Computed values

| Crystal | System | Method | Remark | Result |
|---|---|---|---|---|
| hydroxylated (101) face of α-cristobalite SiO$_{2}$ with 4.9 OH nm⁻² present as single silanols | band of the skeletal bend at N bonded to two C and Hf (mixed with the Hf-N stretch of N bonded to two C and Hf; rock of CH3 bonded to N; one mode per cell) at the reacting site after the step O-H* + HfCp(NMe2)3 → O-Hf(C5H5)(NMe2)2* + HNMe2, cell area 1.6 nm² | PBEsol | such values missed their lab check in r2SCAN+rVV10; the product may have lower forms | band position (harmonic approximation) 462 cm⁻¹ |
| unpassivated Si(100) reconstructed into asymmetric dimers with p(2×2) periodicity | band of the Si-N stretch of N bonded to two C and Si (mixed with the motion of the slab's own bonds; symmetric N-C stretch of CH3 bonded to N; one mode per cell) at the reacting site after the step SiMe3(NMe2) → SiMe3* + NMe2*, cell area 1.2 nm² | r²SCAN+rVV10 | the product may have lower forms | band position (harmonic approximation) 669 cm⁻¹; harmonic wavenumber after deuteration (H → D) 625 cm⁻¹ |